DFT results

r2SCAN gives AsPTa(100) surface (C2/m, monoclinic) (film thickness 8.0 Å) a WF of 5.07 eV. PBEsol gives PtSi2Ti(100) surface (Pmn21, orthorhombic) (film thickness 6.0 Å) a WF of 4.61 eV. PBE predicts that N5Ta4(001) surface (I4/m, tetragonal) (film thickness 8.6 Å) has a WF of 3.08 eV. PW91 gives BiPd2Sb(11-20) surface (P-6m2, hexagonal) (film thickness 6.3 Å) a WF of 4.40 eV.